DFT results

Calculations on the reaction CCHCH2CO* + O* → CCHCHCO* + OH* on Ru(0001) with harmonic transition-state theory on r2SCAN+rVV10//rev-vdW-DF2 (remark: the same calculation in rev-vdW-DF2 missed its lab check on barriers) yield a log10 of the forward rate coefficient in s⁻¹ per surface site at 200 °C, for unit coverages of the reactants of -0.3, a log10 of the forward rate coefficient in s⁻¹ per surface site at 300 °C, for unit coverages of the reactants of 2.1, a log10 of the forward rate coefficient in s⁻¹ per surface site at 400 °C, for unit coverages of the reactants of 3.8 and a common logarithm of the rate constant of the back reaction in s⁻¹ per site, at 300 °C and unit coverages of 3.9.
Calculations on the reaction RhCp(CO)2* + O* → Rh(cyclo[CCHCHCHCH])(CO)2* + OH* on Rh(111) with harmonic transition-state theory on rev-vdW-DF2 (remark: this method missed its lab check on barriers) yield a log10 of the forward rate coefficient in s⁻¹ per surface site at 200 °C, for unit coverages of the reactants of 3.2, a log10 of the forward rate coefficient in s⁻¹ per surface site at 300 °C, for unit coverages of the reactants of 4.8 and a log10 of the forward rate coefficient in s⁻¹ per surface site at 400 °C, for unit coverages of the reactants of 6.0.
Calculations on the reaction MoCp2* + O* → Mo(cyclo[CCHCHCHCH])(Cp)* + OH* on Mo(110) with harmonic transition-state theory on r2SCAN+rVV10//rev-vdW-DF2 (remark: the same calculation in rev-vdW-DF2 missed its lab check on barriers) yield a log10 of the forward rate coefficient in s⁻¹ per surface site at 200 °C, for unit coverages of the reactants of -2.5, a log10 of the forward rate coefficient in s⁻¹ per surface site at 300 °C, for unit coverages of the reactants of 0.2, a log10 of the forward rate coefficient in s⁻¹ per surface site at 400 °C, for unit coverages of the reactants of 2.1 and a common logarithm of the rate constant of the back reaction in s⁻¹ per site, at 300 °C and unit coverages of 4.5.